Computed values

formula  space group  theory  result
tetragonal Sc$_{3}$C$_{4}$  P4/mnc  DFT (r2SCAN)  Sc 3d contribution to N(E$_{F}$) in states per eV per Sc atom 0.28; C 2p contribution to N(E$_{F}$) in states per eV per C atom 0.10
tetragonal YRuCuGe$_{2}$  I$\bar{4}$m2  DFT (r2SCAN)  worst-axis resistivity scaling figure of merit ρ$_{0}$ × λ 19.8 ×10⁻¹⁶ Ω m²
Li4PdGeO6  C2  DFT (r2SCAN)  O 2p electron count per atom (filled states) 5.1; occupied O 2p band centre relative to the VBM -2.62 eV
monoclinic LiBi$_{3}$S$_{5}$  C2/m  r2SCAN shifted to the HSE06 gap + SOC  refractive index n (λ → ∞) 3.62; high-frequency dielectric constant 13.1; refractive index n (λ = 589 nm) 4.42; long-wavelength Δn 0.325; 589 nm birefringence 0.904; absorption threshold for vertical transitions at α = 1 μm⁻¹ 1.09 eV